Computed values

Q: What does LC-ωPBE-D3(BJ)/SMD//B3LYP-D4 give for aqueous-phase scission of the silicon–oxygen bond in Si(OH)₂F-OSi(OH)₃ (a molecular model for SiO₂) by the F⁻ ion (1 extra explicit H2O, 1 M etchant, associative mechanism) (remark: this method missed its lab check; with so few waters the separated reactants lie too high, so the etchant seems too reactive)?
A: The Gibbs energy of the reactant complex relative to the separated reactants (25 °C) is -35.2 kJ/mol, the Gibbs energy of the first transition state relative to the separated reactants (Si-F forms, 25 °C) is -14.9 kJ/mol, the Gibbs energy of the intermediate relative to the separated reactants (adduct, 25 °C) is -39.1 kJ/mol, the Gibbs energy of the second transition state relative to the separated reactants (Si-O breaks, 25 °C) is 30.7 kJ/mol and the Gibbs energy of the product complex relative to the separated reactants (25 °C) is -32.5 kJ/mol.

Q: What does r2SCAN-D4/SMD//B3LYP-D4 give for the H₂SO₅-induced oxidation in water of the Ge–Si linkage in a Ge(SiH₃)(OH)₂–SiH₃ cluster representing SiGe (stepwise oxidation mechanism, with 3 additional explicit waters, etchant as a preformed complex at 1 M) (remark: this method missed its lab check)?
A: The Gibbs energy of the reactant complex relative to the separated reactants (25 °C) is -4.3 kJ/mol.

Q: What does ωB97M-V/C-PCM//B3LYP-D4 give for Si-O bond cleavage in the Si(OH)₃-OC(O)CH₃ cluster model of deposited SiO₂ by HF in aqueous solution (with 3 extra explicit water molecules and 1 M etchant, via an associative route) (remark: this method missed its lab check)?
A: The Gibbs energy of the reactant complex relative to the separated reactants (25 °C) is 19.4 kJ/mol, the Gibbs energy of the first transition state relative to the separated reactants (Si-F forms and 2 H transfers, 25 °C) is 47.6 kJ/mol, the Gibbs energy of the first intermediate relative to the separated reactants (adduct, 25 °C) is 8.6 kJ/mol, the Gibbs energy of the second transition state relative to the separated reactants (H transfer, 25 °C) is 10.9 kJ/mol, the Gibbs energy of the second intermediate relative to the separated reactants (adduct, 25 °C) is 10.1 kJ/mol and the Gibbs energy of the product complex relative to the separated reactants (25 °C) is -25.7 kJ/mol.

Q: What does LC-ωPBE-D3(BJ)/SMD//B3LYP-D4 give for the aqueous oxidation of the Ge-Si bond of GeH2F-SiH3 (a cluster model of SiGe) by H2O2 (3 further explicit waters, etchant at 1 mol/L, multistep oxidation) (remark: this method missed its lab check)?
A: The Gibbs energy of the reactant complex relative to the separated reactants (25 °C) is 23.8 kJ/mol, the Gibbs energy of the intermediate relative to the separated reactants (with the bond whole, 25 °C) is 83.3 kJ/mol, the Gibbs energy of the second transition state relative to the separated reactants (Ge-O forms, Ge-Si breaks and O-O breaks, 25 °C) is 123.5 kJ/mol and the Gibbs energy of the product complex relative to the separated reactants (25 °C) is -420.4 kJ/mol.

Q: What does ωB97M-V/C-PCM//B3LYP-D4 give for the aqueous cleavage of the Ge-O bond of GeH(SiH3)2-OH (a cluster model of SiGe) by F⁻ (3 further explicit waters, etchant at 1 mol/L, associative path) (remark: this method missed its lab check)?
A: The Gibbs energy of the reactant complex relative to the separated reactants (25 °C) is 25.5 kJ/mol, the Gibbs energy of the intermediate relative to the separated reactants (adduct, 25 °C) is 35.0 kJ/mol and the Gibbs energy of the product complex relative to the separated reactants (25 °C) is 84.3 kJ/mol.

Task: estimate the ωB97M-V/SMD//B3LYP-D4 result for HF₂⁻-induced rupture of the Ge–Ge bond in the model germanium cluster Ge(GeH₃)₂(OH)-GeH₃ in water with NH₄⁺ present (3 extra explicit H2O, [preassociated etchant] = 1 M, direct route, no adduct) (remark: this method missed its lab check).
Answer: Gibbs energy of the reactant complex relative to the separated reactants (25 °C) 18.2 kJ/mol, Gibbs energy of the first transition state relative to the separated reactants (Ge-F forms, Ge-Ge breaks and H transfer, 25 °C) 128.1 kJ/mol, Gibbs energy of the intermediate relative to the separated reactants (with the bond broken and a new group on the center, 25 °C) 118.9 kJ/mol, Gibbs energy of the second transition state relative to the separated reactants (2 H transfers, 25 °C) 125.7 kJ/mol and Gibbs energy of the product complex relative to the separated reactants (25 °C) 10.6 kJ/mol

Task: estimate the r2SCAN-D4/SMD//B3LYP-D4 result for Ge-Ge bond breaking by HF in aqueous germanium etching (cluster model Ge(OH)F₂-GeH₃) (with 3 extra explicit water molecules and 1 M etchant, via an associative route) (remark: this method missed its lab check).
Answer: Gibbs energy of the reactant complex relative to the separated reactants (25 °C) 18.2 kJ/mol, Gibbs energy of the first transition state relative to the separated reactants (Ge-F forms and H transfer, 25 °C) 19.7 kJ/mol, Gibbs energy of the intermediate relative to the separated reactants (adduct, 25 °C) 15.2 kJ/mol, Gibbs energy of the second transition state relative to the separated reactants (Ge-Ge breaks and H transfer, 25 °C) 172.5 kJ/mol and Gibbs energy of the product complex relative to the separated reactants (25 °C) 15.6 kJ/mol

Task: estimate the ωB97M-V/C-PCM//B3LYP-D4 result for the aqueous cleavage of the Si-N bond of Si(OSiH3)(NH2)2-NHSiH3 (a cluster model of silicon oxynitride) by H3PO4 with H3O⁺ (3 further explicit waters, etchant at 1 mol/L, its parts already together, associative path) (remark: this method missed its lab check).
Answer: Gibbs energy of the reactant complex relative to the separated reactants (25 °C) -8.6 kJ/mol, Gibbs energy of the first transition state relative to the separated reactants (Si-O forms, 25 °C) -0.5 kJ/mol, Gibbs energy of the first intermediate relative to the separated reactants (adduct, 25 °C) -68.6 kJ/mol, Gibbs energy of the second transition state relative to the separated reactants (Si-O forms, 25 °C) -37.8 kJ/mol, Gibbs energy of the second intermediate relative to the separated reactants (adduct, 25 °C) -62.0 kJ/mol and Gibbs energy of the third transition state relative to the separated reactants (H transfer, 25 °C) -56.8 kJ/mol

Task: estimate the r2SCAN-D4/SMD//B3LYP-D4 result for HF-induced Si–Si bond breaking in the water-solvated silicon model cluster SiF₃-SiF₃ (with 3 extra explicit water molecules and 1 M etchant, via an associative route) (remark: this method missed its lab check).
Answer: Gibbs energy of the reactant complex relative to the separated reactants (25 °C) -5.6 kJ/mol, Gibbs energy of the first transition state relative to the separated reactants (Si-F forms and H transfer, 25 °C) -3.6 kJ/mol, Gibbs energy of the first intermediate relative to the separated reactants (adduct, 25 °C) -36.1 kJ/mol, Gibbs energy of the second intermediate relative to the separated reactants (with the bond broken and a new group on the center, 25 °C) 19.2 kJ/mol and Gibbs energy of the product complex relative to the separated reactants (25 °C) -137.4 kJ/mol

Q: What does PBE0-D3(BJ)/SMD//B3LYP-D4 give for the aqueous reaction of HF with Hf(OH)₃-NH₂ (a model cluster for the oxidised surface of hafnium nitride) that breaks the Hf–N bond (plus 3 explicit H2O, etchant conc. 1 M, route beginning with attachment of the incoming group to the metal) (remark: this method missed its lab check; includes the metal's uptake of water; the metal may hold too few waters)?
A: The Gibbs energy of the reactant complex relative to the separated reactants (25 °C) is -114.9 kJ/mol, the Gibbs energy of the first transition state relative to the separated reactants (Hf-F forms, 25 °C) is -70.4 kJ/mol, the Gibbs energy of the intermediate relative to the separated reactants (with the bond whole and a new group other than water on the metal, 25 °C) is -150.7 kJ/mol, the Gibbs energy of the second transition state relative to the separated reactants (Hf-N breaks, 25 °C) is -92.9 kJ/mol and the Gibbs energy of the product complex relative to the separated reactants (25 °C) is -142.9 kJ/mol.

Task: estimate the ωB97M-V/SMD//B3LYP-D4 result for the aqueous cleavage of the Si-N bond of Si(OH)3-NHSiH3 (a cluster model of silicon nitride) by acid hydrolysis with H3O⁺ (4 further explicit waters, etchant at 1 mol/L, associative path) (remark: this method missed its lab check).
Answer: Gibbs energy of the reactant complex relative to the separated reactants (25 °C) 18.0 kJ/mol, Gibbs energy of the first transition state relative to the separated reactants (Si-O forms, 25 °C) 31.3 kJ/mol, Gibbs energy of the first intermediate relative to the separated reactants (adduct, 25 °C) 9.8 kJ/mol, Gibbs energy of the second intermediate relative to the separated reactants (adduct, 25 °C) 29.5 kJ/mol, Gibbs energy of the third transition state relative to the separated reactants (Si-N breaks, 25 °C) 33.5 kJ/mol and Gibbs energy of the product complex relative to the separated reactants (25 °C) -35.2 kJ/mol

Task: estimate the ωB97M-V/C-PCM//B3LYP-D4 result for the Si–N bond-breaking reaction between HF and SiF₃-NHSi(NH₂)₃ (silicon nitride in the cluster approximation) under aqueous conditions (with 3 extra explicit water molecules and 1 M etchant, via an associative route) (remark: this method missed its lab check).
Answer: Gibbs energy of the reactant complex relative to the separated reactants (25 °C) 9.5 kJ/mol, Gibbs energy of the first transition state relative to the separated reactants (Si-F forms, 25 °C) 20.3 kJ/mol, Gibbs energy of the first intermediate relative to the separated reactants (adduct, 25 °C) -42.0 kJ/mol, Gibbs energy of the second transition state relative to the separated reactants (Si-O forms, 25 °C) -15.2 kJ/mol, Gibbs energy of the second intermediate relative to the separated reactants (adduct, 25 °C) -22.7 kJ/mol and Gibbs energy of the third transition state relative to the separated reactants (2 H transfers, 25 °C) 3.6 kJ/mol